- non-crystalline InGaZnO4 formed by cooling at 270 kelvin per picosecond, Zn atom (bonded to 4 O; 3.81 Å from the defect) at interstitial H (charge -1; as H on metal; nearest metals Ga at 1.6 Å, Ga at 2.0 Å, In at 2.6 Å, Zn at 3.5 Å and Zn at 3.5 Å): DFT (r2SCAN) (remark: not checked against measurements; a learned potential made the glass; usually not the lowest form at this charge; without the cell's charged background, about 0.2 eV higher per unit of positive charge; with the core hole its sign may differ) Zn 1s XPS binding energy shift (initial-state approximation) referenced to the mean of all Zn sites in the defect-free film -0.19 eV, initial-state ΔBE(Zn 1s) vs. the same atom without the defect -0.32 eV